Simulation summary

Formula; Space group; System; Functional; Relative enthalpy ΔH vs. the P63mc polymorph (form 1) [meV/atom]
6H-SiC; P63mc; at 12 GPa, started as P63mc (form 2); PBEsol; 0.230